Calculated properties

* OH-terminated α-cristobalite SiO2(101) with 4.9 single Si-OH groups per nm², loss peak (mostly the scissor of OH2 bonded to Mg) in the infrared difference spectrum (after less before, reacting groups only, field normal to the surface, 20 cm-1 line width) of the step Mg-O-H* + HfCl4 → Mg-O-HfCl3* + HCl (earlier: MgCp2 binds at O-H and loses Cp as CpH, then H2O replaces the grafted group's Cp with OH, releasing CpH), 1.6 nm² cell: r2SCAN+rVV10 (remark: such values missed their lab check in r2SCAN+rVV10; other bonds also changed, which the equation doesn't show; the product may have lower forms) wave number (harmonic) 1624 cm⁻¹